According to r2SCAN+rVV10, Cr(110) on Ta2Si(112) (CuAl2 structure) has a work of interfacial separation per unit area of 4.07 J/m², an effective work of adhesion min(W_sep, 2γ_metal) of 4.07 J/m², an equilibrium contact angle of 73 ° and an interlayer distance at the interface of 2.04 angstrom.